DFT results

With r2SCAN meta-GGA, we obtain for ScNi4H4 (I4/m) a density of 6.85 g/cm³, an energy above competing phases of 63 meV/atom, a cohesive energy of 3.79 eV/atom and a states at Fermi level of 0.16 per eV per atom.